DFT results

DFT (r2SCAN) gives Mn2Fe2AlB4 (space group Immm) a largest atomic magnetic moment of 2.18 μ_B, a Js of 0.00 T, an abs(P(EF)) of 0.00 % and an energetic preference for ferromagnetism over the lowest-lying alternative ordering of -30 meV per magnetic atom. r²SCAN+U gives CoIBr (space group #24) a largest atomic magnetic moment of 2.57 μ_B, a Js of 0.00 T and an energetic preference for ferromagnetism over the lowest-lying alternative ordering of -26 meV per magnetic atom. r²SCAN+rVV10 gives Cu3VS3 (space group #3) a largest atomic magnetic moment of 2.11 μ_B, a Js of 0.00 T, an abs(P(EF)) of 23 % and an energetic preference for ferromagnetism over the lowest-lying alternative ordering of -56 meV per magnetic atom. r²SCAN+rVV10 gives Mn2PdBi2 (space group #12) a largest atomic magnetic moment of 4.03 μ_B, a Js of 0.88 T, an abs(P(EF)) of 34 % and an energetic preference for ferromagnetism over the lowest-lying alternative ordering of 13 meV per magnetic atom. DFT (r2SCAN) predicts that VMo2Cr (space group #53) has a largest atomic magnetic moment of 1.66 μ_B, a Js of 0.00 T, an abs(P(EF)) of 0.00 % and an energetic preference for ferromagnetism over the lowest-lying alternative ordering of -68 meV per magnetic atom. DFT (r2SCAN) gives GeNbO (space group #113) (remark: the magnetic order is undecided) a largest atomic magnetic moment of 0.14 μ_B, a Js of 0.02 T, an abs(P(EF)) of 26 % and an energetic preference for ferromagnetism over the lowest-lying alternative ordering of 2 meV per magnetic atom. DFT (r2SCAN) predicts that Mn3O2Se (space group #15) has a largest atomic magnetic moment of 4.15 μ_B, a Js of 0.00 T and an energetic preference for ferromagnetism over the lowest-lying alternative ordering of -207 meV per magnetic atom. DFT (r2SCAN) predicts that Mn4SiB2 (space group #65) has a largest atomic magnetic moment of 2.90 μ_B, a Js of 0.00 T, an abs(P(EF)) of 0.00 % and an energetic preference for ferromagnetism over the lowest-lying alternative ordering of -11 meV per magnetic atom. r²SCAN+rVV10 predicts that Ag3RuCl6 (space group #33) (remark: the magnetic order is undecided) has a largest atomic magnetic moment of 0.70 μ_B, a Js of 0.05 T and an energetic preference for ferromagnetism over the lowest-lying alternative ordering of 1 meV per magnetic atom. DFT (r2SCAN) gives SmYMn2AlGe2Si (space group #38) (remark: 4f moments left out) a largest atomic magnetic moment of 3.63 μ_B, a Js of 0.00 T, an abs(P(EF)) of 0.00 % and an energetic preference for ferromagnetism over the lowest-lying alternative ordering of -40 meV per magnetic atom. DFT (r2SCAN) predicts that Cu2RhO2F (space group #12) (remark: the magnetic order is undecided) has a largest atomic magnetic moment of 0.23 μ_B, a Js of 0.02 T, an abs(P(EF)) of 72 % and an energetic preference for ferromagnetism over the lowest-lying alternative ordering of 4 meV per magnetic atom. DFT (r2SCAN) gives V8Mn5Al3 (space group #160) a largest atomic magnetic moment of 3.15 μ_B, a Js of 0.59 T and an abs(P(EF)) of 23 %. DFT (r2SCAN) predicts that Sr2CoSe4 (space group #7) has a largest atomic magnetic moment of 2.28 μ_B, a Js of 0.01 T, an abs(P(EF)) of 22 % and an energetic preference for ferromagnetism over the lowest-lying alternative ordering of -38 meV per magnetic atom. DFT (r2SCAN) gives Fe2Al5Ge3 (space group #156) (remark: the magnetic order is undecided) a largest atomic magnetic moment of 2.79 μ_B, a Js of 0.09 T, an abs(P(EF)) of 0.00 % and an energetic preference for ferromagnetism over the lowest-lying alternative ordering of -1 meV per magnetic atom. DFT (r2SCAN) gives ZrNb2MnFe4 (space group R3m) (remark: the magnetic order is undecided) a largest atomic magnetic moment of 2.74 μ_B, a Js of 0.96 T, an abs(P(EF)) of 25 % and an energetic preference for ferromagnetism over the lowest-lying alternative ordering of 1 meV per magnetic atom. r²SCAN+U gives Zn7Fe2O10 (space group R3m) a largest atomic magnetic moment of 4.06 μ_B, a Js of 0.00 T and an energetic preference for ferromagnetism over the lowest-lying alternative ordering of -135 meV per magnetic atom.